Calculated properties

With r2SCAN+rVV10, we obtain for an N atom (bonded to 2 C and Zr; one of 2 alike) of intact adsorbed Zr(NEtMe)4 on hydroxylated (-111) surface of monoclinic ZrO2 with 4.5 bridging OH groups per nm² (coverage = 0.75/nm2) (remark: a bond of the surface opens) a bond length N-C of 1.45 Å, a bond length N-Zr of 2.09 Å and a height above the adsorbate-free surface's top heavy atom of 3.5 Å. Calculations on an N atom (bonded to 2 C and Hf, and to In of the surface; one of 2 alike) of intact adsorbed Hf(NMe2)4 on clean bixbyite In2O3(111) surface (coverage = 0.56/nm2) with r2SCAN+rVV10 yield a bond length N-C of 1.47 Å, a bond length N-Hf of 2.22 Å, a bond length N-In (to the surface) of 2.30 Å and a height above the adsorbate-free surface's top heavy atom of 1.2 Å. Calculations on an N atom (in C6H18HfN3; bonded to 2 C and Hf; one of 3 alike) of the adsorbed product of the step Hf(NMe2)4 → Hf(NMe2)3* + NMe2* on bare (110) face of InAs (coverage = 0.64/nm2) with r2SCAN+rVV10 (remark: the product may have lower forms) yield a bond length N-C of 1.45 Å, a bond length N-Hf of 2.02 Å and a height above the adsorbate-free surface's top heavy atom of 2.4 Å. Calculations on an N atom (in C8H24N4Ta; bonded to 2 C and Ta; one of 4 alike) of the adsorbed product of the step Ta(NMe2)5 → Ta(NMe2)4* + NMe2* on clean Cu(111) surface (coverage = 1.14/nm2) with r2SCAN+rVV10 (remark: the product may have lower forms) yield a bond length N-C of 1.44 Å, a bond length N-Ta of 1.95 Å and a height above the adsorbate-free surface's top heavy atom of 3.3 Å.